Simulation summary

We ran PET-OMat-S (machine-learned potential) on CaAuZn2Ge [I4mm] and found that its volume is 20 Å³ per atom. We ran HSE06 on TaMoSi$_{2}$C$_{4}$ [P3m1] (P3m1-ordered, unlike-pair fraction 40%) and found that its density of states within about 0.4 eV of the Fermi level is 0.289 states/eV per atom.